crystal & symmetry & theory & remark & enthalpy of mixing ΔH_mix from the Pm-3m end members SrFeO3 and SrAlO3 [meV atom⁻¹] \\
\hline
Sr2AlFeO6 (strontium aluminum iron oxide) & Fm-3m & PBEsol+SOC & not the ground state; doubtful: it includes the strain energy of another functional's geometry & -42.56 \\